Simulation summary

Calculations on an O atom (neighbours In at 2.14 Å (which has 5 O), In at 2.20 Å (6 O), In at 2.26 Å (6 O), In at 2.27 Å (5 O); 3.6 Å from the defect) at an O vacancy (charge +2; the missing O was bonded to 3 In; nearest metals In at 2.3 Å, In at 2.4 Å, In at 2.8 Å, In at 3.6 Å and In at 3.6 Å) in amorphous InGaZnO_x (In/Ga/Zn molar ratio 4/1/1) with HSE06 on r2SCAN geometries (remark: such values missed their lab check; a learned potential made the glass; includes a lasting rearrangement of the glass) yield an oxygen-17 quadrupolar coupling C_Q of -1.55 MHz and an asymmetry ηQ of the quadrupole coupling tensor of 0.58.

With G0W0@ωB97X-D3(BJ)//ωB97X-D3(BJ), we obtain for gaseous tBuCHO (name: 2,2-dimethylpropanal) (remark: not checked against measurements) a vertical ionization energy from occupied level 12 (counted from the HOMO, degenerate levels as one) of 21.1 eV, a vertical ionization energy from occupied level 13 (counted from the HOMO, degenerate levels as one) of 22.8 eV, a vertical ionization energy from occupied level 14 (counted from the HOMO, degenerate levels as one) of 26.2 eV and a vertical ionization energy from occupied level 15 (counted from the HOMO, degenerate levels as one) of 32.3 eV.

Calculations on the reaction O-H* + Si3H8 → O-SiH2(SiH3)* + SiH4 (first ligand exchange) on α-cristobalite SiO₂(101) surface with 4.9 single silanol groups/nm² (1.63 nm² surface cell) with RPBE//r2SCAN+rVV10 (remark: r2SCAN+rVV10 missed its lab check on barriers) yield an E_act (adsorbed reactants → TS) of 1.66 eV, a TS energy relative to isolated reactants of 2.00 eV, a reverse energy barrier from the product state before desorption of 2.43 eV and an overall ΔE‡ including the desorption step (greatest rise from any state to any that follows it) of 2.00 eV.

Calculations on an O atom (bonded to 1 In and 2 Ga; 3.08 Å from the defect) at an O vacancy (charge +2; the missing O was bonded to 1 In, 1 Ga and 1 Zn; nearest metals In at 2.1 Å, Zn at 2.3 Å, Ga at 2.6 Å, Ga at 3.7 Å and Ga at 3.9 Å) in amorphous InGaZnO_x (In/Ga/Zn molar ratio 1/2/1) with r2SCAN meta-GGA (remark: such values missed their lab check; a learned potential made the glass) yield an oxygen-17 quadrupolar coupling C_Q of 4.93 MHz and an asymmetry ηQ of the quadrupole coupling tensor of 0.47.

With r2SCAN meta-GGA, we obtain for Ar bound to the Al vacancy in OsAl [Pm-3m, #221] (Ar with 7 Al and 4 Os neighbors, one Os leaving its site to form the antisite Os_Al) a smallest ħω of the three localized Ar modes in a rigid host lattice of 24 meV, an intermediate ħω of the three localized Ar modes in a rigid host lattice of 24 meV and a highest vibrational mode energy ħω of Ar (host atoms fixed) of 29 meV.

Calculations on Pt substituting for Ru in amorphous Ru₄₆W₂₈N₂₆ (mean across local environments, one per site) with RPBE on r2SCAN geometries (remark: not checked against measurements; a learned potential made the glass; the glass settled further at some sites; only 2 sites gave a value) yield a substitutional defect formation energy (bulk Pt and bulk Ru reservoirs) of 0.06 eV.

Calculations on Zn on Al's site next to a vacancy of N in wurtzite AlN [P63mc] (charge -1, spin 1/2, about Cs symmetry, nucleus: Al with 4 N at 1.87 to 1.90 Å, 5.9 Å from the atom with the most spin, mean of 2 alike) with r2SCAN on HSE06 geometries (remark: the isotropic part lacks core polarization) yield a ²⁷Al Fermi contact coupling A_iso of 14.2 MHz and a ²⁷Al dipolar hyperfine coupling b (A∥ = a_iso + 2b) of 1.25 MHz.

Calculations on a C atom (in C2H5; bonded to 2 H and C, and to In of the surface) of the adsorbed product of the step ZnEt2 → ZnEt* + Et* on clean InP(110) (adsorption density 0.68 nm⁻²) with HSE06 ΔSCF on r2SCAN+rVV10 geometries (remark: its lab check passed, but had no case like this; the product may have lower forms) yield a BE(C 1s) relative to E_vac of the surface prior to adsorption (single-line experimental calibration) of 288.09 eV.

Calculations on vacancy-mediated migration of Mn in Ni₃Si [Pm-3m, #221] (substitutional on the Ni site, paired with V_Ni) with RPBE on r2SCAN geometries (remark: not checked against measurements) yield a binding energy of the solute–vacancy pair (positive values mean binding) of 0.04 eV.

Calculations on an O atom (of a hydroxyl; neighbours In at 2.24 Å (which has 6 O), In at 2.25 Å (5 O), Zn at 2.27 Å (5 O); H at 0.970 Å; 0.97 Å from the defect) at interstitial H (charge +1; as a hydroxyl; nearest metals In at 2.6 Å, In at 2.6 Å, Zn at 2.7 Å, Zn at 2.7 Å and In at 3.0 Å) in amorphous InGaZnO_x (In/Ga/Zn molar ratio 5/1/6) with HSE06 on r2SCAN geometries (remark: such values missed their lab check; a learned potential made the glass) yield an oxygen-17 quadrupolar coupling C_Q of -6.29 MHz and an asymmetry ηQ of the quadrupole coupling tensor of 0.79.

Calculations on an ordered monolayer of the alcohol C4H10O (R-OH → RO* + H*, R = butyl, H* on a surface anion) on pristine (110) surface of rutile GeO₂ (Γ = 3.74 molecules nm⁻², 2/cell) with rev-vdW-DF2 (remark: this kind of calculation missed its lab check; sensitive to the slab's thickness; such tilts were far too large; protons moved, so the layer isn't quite the equation's product) yield a tail tilt ⟨θ⟩ from the surface normal of 51.5 deg.

With r2SCAN meta-GGA, we obtain for hydrogen interstitial (H_i) in amorphous Ga₂O₃ (number of atoms: 180, sample index: 3) (remark: a learned potential made the glass; the activation energy is too high, to judge by measurements) a long-range migration barrier from the lowest-energy site, charge state +1 of 1.05 eV.

With DFT (PBEsol), we obtain for (Ca, Zr) co-doped layered hexagonal AlN with 8.33% Ca and 8.33% Zr on the cation sites, layers held flat (epitaxial constraint: wurtzite-phase (0001), biaxial strain -3%, single quasirandom configuration, Al₄₀Ca₄Zr₄N₄₈) (remark: not checked against measurements) a cell parameter a of 3.117 Å and a c-axis lattice parameter of 4.838 Å.

Calculations on Nb on a lattice site (Nb_C) in C [Fd-3m, #227] (charge -1, spin 1, about Td symmetry, nucleus: C with 4 C at 1.52 to 1.55 Å, 3.94 Å from the atom with the most spin, mean of 12 alike) with r2SCAN on HSE06 geometries yield a net spin within the atom's Voronoi cell of 0.005 electrons.

With r2SCAN meta-GGA, we obtain for a Ga atom (bonded to 4 O; 3.89 Å from the defect) at interstitial H (charge -1; as a hydroxyl; nearest metals Ga at 2.4 Å, In at 2.7 Å, In at 2.8 Å, Ga at 3.0 Å and Ga at 3.1 Å) in amorphous indium-gallium oxide (1:1 In:Ga) (remark: such values missed their lab check; a learned potential made the glass; it may ionize in a larger cell; metals trap two of the electrons, and in HSE06 such forms are almost never as stable as charge +1) a quadrupole interaction constant C_Q of the ⁷¹Ga nucleus of -20.3 MHz and an asymmetry ηQ of the quadrupole coupling tensor of 0.82.

Calculations on a Zn atom (bonded to 4 O at 1.92 to 2.07 Å) (the lower in coupling of 2 such) in amorphous indium-zinc oxide (1:5 In:Zn) (non-defective cell, melt-quench realization 6) with HSE06 on r2SCAN geometries (remark: such values missed their lab check; a learned potential made the glass) yield a ⁶⁷Zn quadrupolar coupling constant C_Q of 16.6 MHz.

Calculations on the band of the bend of NH bonded to two Si (mixed with the antisymmetric Si-N stretch of NH bonded to two Si; the lower in wavenumber of 2 such; one mode per cell) at the reacting site after the step Ru(chd)(CO)3 → Ru(chd)(CO)2* + CO (chd = 1,3-cyclohexadiene) on β-Si3N4(0001) with 6.0 NH2 and 6.0 NH per nm² (1.5 nm² cell) with r2SCAN+rVV10 (remark: such values missed their lab check in r2SCAN+rVV10; the product may have lower forms) yield a harmonic vibrational frequency of 1153 1/cm and a harmonic frequency ω of the deuterated analog (D for H) of 1043 1/cm.

Calculations on Cd on Ga's site next to Si on Ga's site in wurtzite GaN [P63mc] (in its lowest form at each charge) with HSE06 hybrid DFT (remark: not checked against measurements) yield a transition level ε(+/0) measured from the VBM of 0.16 eV, a pressure dependence of the (+1/0) level above EV, d(ET − EV)/dP of -4 meV/GPa and a pressure coefficient of EC − ε(+1/0) of 42 meV/GPa.

With rev-vdW-DF2, we obtain for the band of the antisymmetric Mo-F stretch of F bonded to Mo (one mode per cell) at the reacting site after the step O-H* + O-MoF5* → (O)2MoF4* + HF (earlier: MoF6 binds at O-H and loses F as HF) on hydroxylated α-Al2O3(0001), with 15.3 bridging OH per nm² (1.4 nm² cell) (remark: such values missed their lab check in r2SCAN+rVV10; the product may have lower forms; less sure, as it couples to atoms that were held) a harmonic vibrational frequency of 438 1/cm.

Calculations on HBr adsorbed on the Si-terminated HfSi(210) surface (b < c < a) with optB88-vdW//rev-vdW-DF2 (remark: the same calculation in rev-vdW-DF2 missed its lab check) yield an adsorption energy E_ads (negative = bound) of -0.62 eV.

Calculations on the aqueous-phase complexation reaction Mo(OH)₄(H₂O)₂ + C₆H₆O₂ ⇌ Mo(C₆H₄O₂)(OH)₂(H₂O)₂ + 2 H₂O (ligand, in any protonation state: catecholate) with r2SCAN-D4/SMD//B3LYP-D4 with no outer waters (remark: not checked against measurements, and ωB97M-V/SMD's mean absolute error on binding constants is 9.3 log units) yield a log Keq at 25 °C of 8.9.

With LAK on r2SCAN geometries, we obtain for an O atom (bonded to 3 Ga; 2.62 Å from the defect) at an O vacancy (charge +2; the missing O was bonded to 2 Ga and 1 Zn; nearest metals Ga at 2.2 Å, Zn at 2.5 Å, Ga at 2.9 Å, Ga at 3.0 Å and Ga at 3.2 Å) in amorphous InGaZnO_x (In/Ga/Zn molar ratio 1/4/1) (remark: such values missed their lab check; a learned potential made the glass; includes a lasting rearrangement of the glass) an oxygen-17 quadrupolar coupling C_Q of 5.25 MHz.

Calculations on Arᵢ diffusion in Ti₂N [P4₂/mnm, #136] with r2SCAN meta-GGA (remark: not checked against measurements; in at least one functional the barrier is too small to resolve) yield a migration energy Em along [001] excluding zero-point energy of 0.03 eV and a ZPE-corrected diffusion barrier along [001] of 0.02 eV.

With DD-PBE0 on HSE06 geometries, we obtain for a F–Y defect pair (F_O–Y_Zr) in ZrSiO₄ [I4₁/amd, #141] (charge +1, spin 1/2, about C1 symmetry, nucleus: Si with 4 O at 1.60 to 1.67 Å, 1.67 Å from the atom with the most spin) (remark: the isotropic part lacks core polarization) a Si-29 contact hyperfine constant of 22.2 MHz and an anisotropic ²⁹Si hyperfine constant b (A∥ = a + 2b) of -0.74 MHz.

Calculations on N on O's site next to interstitial H in InGaZnO4 [P2/m] (with its cations ordered, on the O site with 2 Ga + 2 Zn neighbours at a mean 2.03 Å, net spin 1 μB at charge +3 and 0 μB at charge +2, in a metastable form at charge +2) with DD-r2SCAN (remark: one charge is never the lowest (negative U); the pair isn't bound at some charges) yield a ΔQ (+3/+2) of 4.00 amu^½ Å and a maximum ionic displacement between the +3 and +2 charge states of 0.31 Å.

With r2SCAN meta-GGA, we obtain for an O atom (bonded to 2 In and 2 Ga; to 3 In and 1 Ga without the defect; 2.03 Å from the defect) at an O vacancy (charge +2; the missing O was bonded to 2 In and 1 Ga; nearest metals Ga at 2.0 Å, In at 2.2 Å, In at 2.6 Å, In at 3.0 Å and Ga at 3.4 Å) in amorphous In-Ga oxide (In:Ga = 2:1) (remark: not checked against measurements; a learned potential made the glass; without the cell's charged background, about 0.2 eV higher per unit of positive charge; with the core hole its sign may differ) an initial-state O 1s core-level binding energy shift relative to the O average in the defect-free film of 0.14 eV and an initial-state O 1s core-level shift (CLS) from the same atom's binding energy in the pristine structure of 0.11 eV.

Calculations on a La–Y defect pair (La_Zr–Y_Hf) in ordered Hf₀.₅Zr₀.₅O₂ [Pc, #7] (atomically ordered alloy, global-minimum geometry for each charge state q) with HSE06 hybrid DFT (remark: not checked against measurements) yield a lowest principal value of the force dipole tensor at defect charge q = 0 (positive when it dilates the crystal) of 23.1 eV, a median of the three elastic dipole tensor eigenvalues for the defect with charge 0 (positive when the crystal tends to expand) of 27.9 eV and a highest principal component of the elastic dipole tensor, P_max (charge state 0, positive for expansion of the host) of 33.7 eV.

Calculations on an O vacancy with added 2 H near the interface of Al2O3 on GaN(0001) (4.8 Å into the amorphous Al2O3 from interface 1, the Ga face, (0001), of GaN against Al2O3) with HSE06 hybrid DFT (remark: one site in one model; not checked against measurements) yield a total detachment energy of 2 H to free atoms at unchanged charge state 0 of 4.58 eV and a binding energy relative to 2 free H atoms (positive if bound), Fermi level at the CBM of GaN of 4.58 eV.

With HSE06 hybrid DFT, we obtain for Nb on Zr's site next to a vacancy of O in monoclinic ZrO2 [P21/c] (charge +2, spin 1/2, on the O site with 3 Zr at a mean 2.09 Å, about C1 symmetry, nucleus: Zr with 7 O at 2.05 to 2.28 Å, 3.4 Å from the atom with the most spin) a net spin within the atom's Voronoi cell of 0.006 electrons, a PAW-sphere s spin population of the atom of 0.002 electrons and a d contribution to the site's PAW-sphere spin magnetisation of 0.004 electrons.

With r2SCAN meta-GGA, we obtain for an In atom (bonded to 6 O; 3.38 Å from the defect) at interstitial H (charge -1; as a hydroxyl; nearest metals In at 2.7 Å, In at 2.8 Å, Zn at 2.9 Å, In at 3.2 Å and In at 3.3 Å) in amorphous InGaZnO_x (In/Ga/Zn molar ratio 10/1/1) (remark: such values missed their lab check, which had only other elements; a learned potential made the glass; it may ionize in a larger cell; metals trap two of the electrons, and in HSE06 such forms are almost never as stable as charge +1) a ¹¹⁵In quadrupolar coupling constant C_Q of 190 MHz and an asymmetry ηQ of the quadrupole coupling tensor of 0.15.

Calculations on a lone Pd adatom at a square-microfaceted A step on Al(111) with r2SCAN+rVV10 (remark: this method missed its lab check on metal adatoms; one such structure, met by chance) yield an adsorption energy relative to the gas-phase atom after incorporation into or restructuring of the surface of -5.725 eV.

With PBE0-D3(BJ)/SMD//B3LYP-D4, we obtain for F⁻-induced Si–Ge bond scission in the SiGe model cluster Si(OH)₃-Ge(GeH₃)₃ in water (microsolvated by 3 extra waters, 1 mol/L etchant, associative route) (remark: this method missed its lab check; the change with temperature is unreliable; ωB97M-V's barriers for Ge and SiGe are far above those from measured etch rates) a base-10 logarithm of the per-bond Eyring rate in s⁻¹ at 80 °C and an etchant concentration of 1 mol L⁻¹ of 4.3.